Calculated properties

| compound | case | theory | remark | result |
|---|---|---|---|---|
| a-SiO2 functionalized with OH at 4.1 groups/nm² | surface Si atom (bonded to 3 O, and to F of the adsorbate; 1.7 Å below the adsorbate-free surface's top heavy atom) beside reacted XeF2 (split into FXe (on O) and F (on Si)), surface coverage 0.69 nm⁻² | r2SCAN ΔSCF on r2SCAN+rVV10 geometries | its lab check passed, but had no case like this; one small patch, and a learned potential made the glass; the surface is metastable, as it has a lower form; other products may be lower | core-level Si 2p3/2 binding energy (from the vacuum level of the adsorbate-free surface, calibrated to one measured line) 109.47 eV; core-level Si 2p3/2 binding-energy shift (relative to the substrate's own line) 0.61 eV; initial-state part of the Si 2p3/2 shift (relative to the substrate's own line) 0.27 eV; final-state (screening) part of the Si 2p3/2 shift (relative to the substrate's own line) 0.34 eV |
| clean Si(100)-p(2×2) with buckled dimers | surface Si atom (bonded to H and 3 Si; 0.3 Å below the adsorbate-free surface's top heavy atom) beside reacted H2S (split into SH (on Si) and H (on Si)), surface coverage 0.85 nm⁻² | r2SCAN ΔSCF on r2SCAN+rVV10 geometries | its lab check passed, but had no case like this; other products may be lower | core-level Si 2p3/2 binding energy (from the vacuum level of the adsorbate-free surface, calibrated to one measured line) 104.60 eV; core-level Si 2p3/2 binding-energy shift (relative to the substrate's own line) 0.36 eV; initial-state part of the Si 2p3/2 shift (relative to the substrate's own line) 0.16 eV; final-state (screening) part of the Si 2p3/2 shift (relative to the substrate's own line) 0.20 eV |
| adsorbate-free CoSi2(111) cut to expose an intact Si-Co-Si sandwich layer | Si atom (bonded to H and 3 N) of intact adsorbed SiH(NMe2)3, surface coverage 0.91 nm⁻² | PBEsol ΔSCF on r2SCAN+rVV10 geometries | its lab check passed, but had no case like this; at best metastable, as a reacted form is lower; the hole is probably overscreened in this small cell | core-level Si 2p3/2 binding energy (from the Fermi level, calibrated to one measured line) 102.27 eV; core-level Si 2p3/2 binding-energy shift (relative to the substrate's own line) 2.69 eV |
| pristine NiSi(010) in the Pnma setting with b as the smallest lattice parameter | surface Si atom (bonded to 4 Ni and Si, and to O of the adsorbate; 0.2 Å above the adsorbate-free surface's top heavy atom; one of 3 alike) beside intact adsorbed RuO4, surface coverage 0.89 nm⁻² | RPBE ΔSCF on r2SCAN+rVV10 geometries | its lab check passed, but had no case like this; the thin slab distorts; the surface is metastable, as it has a lower form; partly dissociated, with a bond stretched by over 18%; at best metastable, as a reacted form is lower | core-level Si 2p3/2 binding energy (from the Fermi level, calibrated to one measured line) 99.68 eV; core-level Si 2p3/2 binding-energy shift (relative to the substrate's own line) 0.00 eV |